Calculated properties

* Ba2ScBiO6 (R-3): PBEsol E_form -2.6 eV/atom
* In2WO6 (C2/m): r²SCAN (remark: doubtful: it includes the strain energy of another functional's geometry) E_form -2.0 eV/atom
* Cu2TlAlSe4 (Aem2): MACE-MPA-0 (machine-learned potential) E_form -0.4 eV/atom
* V2Ir5Mn (Amm2): BEEF-vdW (remark: doubtful: it includes the strain energy of another functional's geometry) E_form -0.4 eV/atom
* Sr2AgSn (P21/m): PBEsol E_form -0.5 eV/atom
* TiSHCl (R3m): r²SCAN (remark: doubtful: it includes the strain energy of another functional's geometry) E_form -1.2 eV/atom
* Ga5Al3Bi8 (R3m): LAK (remark: doubtful: it includes the strain energy of another functional's geometry) E_form 0.0 eV/atom
* Ag2HgGeSe2Te2 (Ama2): LDA (remark: doubtful: it includes the strain energy of another functional's geometry) E_form 0.1 eV/atom